DFT results

With PBEsol ΔSCF on r2SCAN+rVV10 geometries, we obtain for a surface Hf atom (bonded to 4 O and 2 F, and to O of the adsorbate; 1.0 Å below the adsorbate-free surface's top heavy atom) beside intact adsorbed acetic acid on monoclinic HfO2(001) after fluorination, with 7.6 F atoms/nm² in bridge sites (coverage 0.95 per nm²) (remark: its lab check passed, but had no case like this; one of several forms of this termination; the surface is metastable, as it has a lower form; its calibration, in a metal, may not carry over; less sure for a transition metal in a compound) a Hf 4f7/2 BE (vs. E_vac of the adsorbate-free surface, one-point calibration to experiment) of 22.42 eV.